Calculations on Hf2ZrTiO8 [P2/m] (+1.5% uniaxial strain parallel to [001]) with r2SCAN yield a cell volume per atom of 12.1 Å3/atom.
Calculations on MoIr [P-3m1] with SevenNet-l3i5 (machine-learned potential) yield an enthalpy of formation of 0.11 eV/atom.
With r2SCAN, we obtain for an ultrathin sheet of SnSSe (remark: doubtful) an ionization energy of 6.25 eV.
Calculations on MgSn5Se6 [Cmm2] with HSE06 yield a computed Eg of 0.00 eV.